Computed values

Crystal  Case  Functional  Remark  Result
clean InAs (111)B substrate with the (2×2) surface structure  reaction Al(CH3)3(g) → Al(CH3)2* + CH3* (dissociative adsorption) at two atoms of one trimer (bare As and bare As), slab model with a 1.92 nm² lateral cell  rev-vdW-DF2//r2SCAN+rVV10  not checked against measurements; other bonds change too  energy of reaction, from isolated reactants to product 0.57 eV
the reaction CH3CH(CH2)NH2* → CH2CH(CH2)NH2* + H* on Al-terminated NiAl(100)  -  r2SCAN+rVV10//rev-vdW-DF2  not checked against measurements  reaction energy for separately adsorbed reactants and products -0.41 eV
CaMgSi2O6 in the amorphous state  reaction Mg-O + NH3 → Mg-NH2 + H-O of one molecule with one Mg-O bond, at one 2.01 Å bond picked for a low transition state, with the attacked Mg bonded to 4 O, and the leaving O to 1 Si, 2 Mg and 1 Ca at angles of 87°, 113° and 126° to the bond  rev-vdW-DF2 on r2SCAN+rVV10 geometries  the same calculation in r2SCAN+rVV10 missed its lab check on reaction energies; a learned potential made the glass; other bonds change too; the search is unsure in glasses with a metal  E(product) − E(empty glass) − E(free molecule) 0.43 eV
Ge(100)-(2×1), with one H on each dimer atom  etch step H(g) → H (on the site's neighbour Ge), with the surface's Ge-Ge parted (the first reaction of H• near the Ge-Ge back bond of (*Ge)2GeH2; once the site has reacted with 1 H2), 1.28 nm² cell  rev-vdW-DF2//r2SCAN+rVV10  not checked against measurements  ΔE_rxn from isolated reactants to product -1.06 eV
reaction cyclo[CH(SiCl3)CHCHCHCH]* → cyclo[CH(SiCl2)CHCHCHCH]* + Cl* on Si/Ti-terminated C54-TiSi2(131) (axes a < b < c)  -  rev-vdW-DF2  not checked against measurements  reaction energy for separately adsorbed reactants and products -2.09 eV
the reaction NH3* + F* → NH2* + HF* on Rh(111) precovered with 11.9 F per nm²  1.01 nm² cell  optB88-vdW//rev-vdW-DF2  not checked against measurements; an adsorbed state may be short-lived; the layer rearranges into a higher form than its reference, and a lower one may exist  reaction energy for separately adsorbed reactants and products -0.08 eV
the reaction CCHCH2CHCCHCH2CO* → CCHCH2CHCCHCHCO* + H* on Pt(111)  -  RPBE//rev-vdW-DF2  not checked against measurements  reaction energy for separately adsorbed reactants and products -0.03 eV
SiH3Cl* → SiH2Cl* + H* step on a CoSi(100) slab with Co/Si termination and 3.2 Me-amd per nm² already adsorbed  1.56 nm² cell, Me-amd: N,N'-dimethylacetamidinate  r2SCAN+rVV10//rev-vdW-DF2  not checked against measurements; the surface itself rearranges; the layer rearranges into a higher form than its reference, and a lower one may exist; it may split as it lands; the layer rearranges into a lower form than its reference; the layer has a lower arrangement that the search missed; the slab's lower magnetic state isn't used  reaction energy for separately adsorbed reactants and products -0.65 eV
pristine GaSb(110) surface  etch step (*Sb)2GaF → the surface without it + GaF(g) (GaF leaving; once the site has reacted with 1 HF), periodic surface cell, 1.58 nm² in area  rev-vdW-DF2//r2SCAN+rVV10  not checked against measurements  ΔE to the separated products 1.09 eV; energy to desorb the gaseous product 0.88 eV
the reaction Ni(C2H5)Cl* → NiCl* + C2H5* on Al-terminated Ni2Al3(10-11)  -  r2SCAN+rVV10//rev-vdW-DF2  this method puts whole depositions too far uphill  reaction energy for separately adsorbed reactants and products -0.30 eV
CH2(ads) → CH(ads) + H(ads) on Si-terminated IrSi(011), axes b < a < c, at an Si precoverage of 7.6 nm⁻²  slab area 1.57 × 10⁻¹⁴ cm² per cell  rev-vdW-DF2  not checked against measurements  reaction energy for separately adsorbed reactants and products -0.45 eV
decomposition of CH2C(O)CHCCH* to CH2CCHCCH* + O* on the Al/Ir termination of IrAl(110) in the presence of preadsorbed aluminum (11.7 atoms/nm²)  slab area 1.02 × 10⁻¹⁴ cm² per cell  rev-vdW-DF2  not checked against measurements; the surface itself rearranges; an adsorbed state may be short-lived  reaction energy for separately adsorbed reactants and products -0.82 eV
otherwise H-covered 4H-SiC(0001) with bilayer steps  reaction CH3Cl(g) → CH3* + Cl* (dissociative adsorption) at two neighbouring atoms of a step's edge (bare C and bare C), 2.62 nm² cell  RPBE//r2SCAN+rVV10  not checked against measurements  energy of reaction, from isolated reactants to product -1.74 eV
clean monoclinic HfO2(-111)  reaction SiMe3Cl → SiMe3* + Cl* (dissociative adsorption), slab model with a 1.31 nm² lateral cell  RPBE//r2SCAN+rVV10  not checked against measurements; the product has a lower form  energy of reaction, from isolated reactants to product -0.59 eV
MgF2 (110)  ligand transfer F* + SnCl4 → Cl* + SnFCl3, which hands Cl to a top Mg atom (originally bonded to 5 F), periodic surface cell, 1.58 nm² in area  rev-vdW-DF2//r2SCAN+rVV10  not checked against measurements; the product has a lower form  reaction energy at infinite separation of both reactants and products 1.50 eV; energy to desorb the gaseous product 1.96 eV
formation of cyclo[CH2CHCHCHCHCH]* and H* from 1,3-cyclohexadiene adsorbed on Cu(111)  chd: 1,3-cyclohexadiene  r2SCAN+rVV10//rev-vdW-DF2  not checked against measurements  reaction energy for separately adsorbed reactants and products -0.22 eV